Calculated properties

Calculations on the Ru_Al substitutional defect at the (112) symmetric [1-10]-tilt grain boundary in θ-CuAl2 (0.83 nm² per solute atom) with DFT-r2SCAN (remark: not checked against measurements; a lower, rearranged form isn't counted) yield a segregation energy from a substitutional site in bulk CuAl2 (negative if bound) (most stable site) of -1.05 eV.